Simulation summary

Cs5TlPb8 (R-3m); r2SCAN; Pb 6s orbital occupancy per atom 1.7; occupied Pb 6s band centre relative to the VBM -7.95 eV; Pb 6p orbital occupancy per atom 2.6; occupied Pb 6p band centre relative to the VBM -1.57 eV